Calculated properties

Al$_{2}$H$_{8}$Mg (space group #164), two-dimensional (2D) nanosheet, 2-layer slab; PBE+D3(BJ); IP 7.76 eV
Mo$_{4}$Nb$_{3}$(110) surface (space group #12), 8.7 Å thick layer; GGA-PBE; density of electronic states g(E) within roughly 0.2 eV on either side of the Fermi level 0.774 states/eV per atom
ordered InAl$_{0.5}$Ga$_{0.5}$O$_{3}$ (space group #8); GGA-PBEsol; mean atomic volume 12.3 Å³ per atom
KSn4P3O12 (space group R3c); GGA-PBE; heat of formation -1.96 eV/atom
t-Te(10-11) surface, 8.5 Å thick layer; GGA-PBE (remark: doubtful: it includes the strain energy of another functional's geometry); E$_{surf}$ 0.33 J/m²
CdCl$_{2}$ (space group #115), two-dimensional (2D) nanosheet, 2-layer slab; PBEsol+D3(BJ); energy of cleavage 0.38 J/m²
Al$_{2}$As$_{3}$Ga(11-20) surface (space group #156), 4.0 Å thick layer; PBE0@PBE; theoretical energy gap 3.16 eV
Na$_{2}$S(110) surface (space group #225), 20.3 Å thick layer; GGA-PBEsol (remark: doubtful: it includes the strain energy of another functional's geometry); E$_{surf}$ 0.42 J/m²
ordered Ga$_{1.5}$Al$_{0.5}$O$_{3}$ (space group #8); GGA-PBEsol; length of lattice vector a 12.20 Å; lattice constant b 3.025 Å; lattice constant c 5.768 Å; density 5.333 g/cc; mean nearest-neighbor separation 1.836 Å; lattice parameter β (conventional cell) 103.6 deg
Li$_{8}$O$_{16}$S$_{3}$Se (space group #1); r2SCAN+rVV10 (remark: doubtful); harmonic mean of the directional hole effective masses 8.386 m₀
thortveitite-type O$_{7}$Si$_{2}$Y$_{2}$(110) surface, 10.8 Å thick layer; vdW-DF-cx (remark: doubtful: it includes the strain energy of another functional's geometry); E$_{surf}$ 1.28 J/m²
Co$_{2}$P(001) surface (space group #62), 13.1 Å thick layer; GGA-PBE; work function 4.86 eV
AlAsBSb (space group #160); SevenNet-0 (machine-learned potential) (remark: doubtful: it relaxed to a cell whose proportions differ from the given one's by over 8%); lowest ω$_{opt}$(Γ) (< 0 if imaginary) 70.58 1/cm
RuNi2Si6 (space group I4/mmm), (100) surface, 3.9 Å film; GGA-PBEsol; density of electronic states g(E) within roughly 0.2 eV on either side of the Fermi level 0.456 states/eV per atom
Ge3N4 (space group I-43d), neutral Ge vacancy, 28-atom cell; DFT-LDA; net spin magnetic moment per cell 4 μ_B; highest spin magnetic moment among all atomic sites 0.737 μ_B
MnV$_{2}$(0001) surface (space group #164), 5.2 Å thick layer; SevenNet-l3i5 (machine-learned potential); E$_{surf}$ 3.10 J/m²
Ti2CS (space group P63/mmc), (11-20) surface, 7.9 Å film; PET-OMat-S (machine-learned potential); E$_{surf}$ 2.15 J/m²
B2 CaCd(110) surface (space group #221), 13.3 Å thick layer; RPBE (remark: doubtful: it includes the strain energy of another functional's geometry); E$_{surf}$ 0.68 J/m²
TiMo (space group Cmmm); GGA-PBE; heat of formation -0.08 eV/atom
Mo$_{3}$Nb$_{2}$(100) surface (space group #12), 13.0 Å thick layer; rev-vdW-DF2; density of electronic states g(E) within roughly 0.2 eV on either side of the Fermi level 0.733 states/eV per atom
ZnNi3O4 (space group R-3m), neutral Zn vacancy, 32-atom cell; GGA-PBEsol (remark: doubtful: the moment doesn't fit the electron count, so bands are partly filled on this k-mesh); net spin magnetic moment per cell 1.455 μ_B; highest spin magnetic moment among all atomic sites 1.338 μ_B
ordered In$_{0.5}$Al$_{0.5}$P$_{0.5}$Sb$_{0.5}$ (space group #8), Hg$_\text{In}$ defect, +2.25% biaxial strain in the (11-20) plane (indexed on the ordered cell), 25% Hg doping; GGA-PBEsol; length of lattice vector a 7.523 Å; lattice constant b 4.122 Å; lattice constant c 7.124 Å; average of the 4 shortest interatomic distances from the doping site 2.631 Å; relative change in volume per atom -1.537 %
ordered BiSbS$_{1.5}$Te$_{1.5}$ (space group #8), neutral Vac$_\text{Sb}$ defect (site 2 of 2), simulation box of 30 atoms; PBE+D3(BJ); average outward displacement of the defect's nearest neighbors -0.008 Å; largest host-atom relaxation distance 0.124 Å
rosiaite (O$_{6}$PbSb$_{2}$), (11-20) surface, 5.4 Å thick layer; WC; CBM depth below vacuum 4.31 eV